formula, case, functional, remark, 0 K thermochemical limit for the reaction [eV]
the gas-phase ion-pair formation e⁻ + Se(NH2)(OiPr) → Se(OiPr)⁺ + NH2⁻ + e⁻, -, r2SCAN-D4//ωB97X-D3(BJ), not checked against measurements, 10.13
gas-phase dissociative ionization e⁻ + MeCp → C5H4⁺ (SMILES [C]1C=CC=C1) + CH3 + 2 e⁻, parent molecule: methylcyclopentadienyl radical, r2SCAN-D4//ωB97X-D3(BJ), not checked against measurements, 12.64
gas-phase ion-pair dissociation e⁻ + SiF(NH₂) → Si(NH₂)⁺ + F⁻ + e⁻, -, PBE0-D3(BJ)//ωB97X-D3(BJ), not checked against measurements, 9.85
gas-phase dissociative ionization e⁻ + HfCl3(OEt) → HfCl2(OEt)⁺ + Cl + 2 e⁻, -, PBE0-D3(BJ)//ωB97X-D3(BJ), not checked against measurements, 12.26
process NbBr(g) + e⁻ → Nb⁺(g) + Br(g) + 2e⁻, -, CCSD(T)//ωB97X-D3(BJ), "not checked against measurements; includes a large, rough spin-orbit shift; an atom's spin-orbit lowering may be too small", 10.65
gas-phase ion-pair dissociation e⁻ + SnH₂I₂ → SnH₂I⁺ + I⁻ + e⁻, -, r2SCAN-D4//ωB97X-D3(BJ), not checked against measurements, 7.22
gas-phase ion-pair formation e⁻ + NMe2Pr → (CH3)2NCH2CH2⁺ (rearranged) + CH3⁻ + e⁻, "parent molecule: N,N-dimethylpropylamine", PBE0-D3(BJ)//ωB97X-D3(BJ), not checked against measurements, 8.46
gas-phase ion-pair formation e⁻ + Si(NMe2)(OMe)2 → Si(NMe2)(OMe)⁺ + OCH3⁻ + e⁻, -, CCSD(T)//ωB97X-D3(BJ), not checked against measurements, 9.32
the gas-phase ion-pair formation e⁻ + Sb(SiH3) → Sb⁻ + SiH3⁺ + e⁻, -, ωB97M-V//ωB97X-D3(BJ), not checked against measurements, 9.16
gas-phase ion-pair formation e⁻ + Hacnac → CH3NHC(CH3)CHCO⁺ + CH3⁻ + e⁻, parent molecule: 4-methylamino-3-penten-2-one, r2SCAN-D4//ωB97X-D3(BJ), not checked against measurements, 9.06
"dissociative electron ionization of gaseous Rh(allyl) to Rh⁺, an allyl radical and 2 electrons", -, CCSD(T)//ωB97X-D3(BJ), not checked against measurements; a large triples correction; an atom's spin-orbit lowering may be too small, 10.71
the gas-phase ion-pair formation e⁻ + CF3CF=CH2 → CF3CFCH⁺ (rearranged) + H⁻ + e⁻, "parent molecule: 2,3,3,3-tetrafluoropropene", B2GP-PLYP-D3(BJ)//ωB97X-D3(BJ), not checked against measurements, 12.14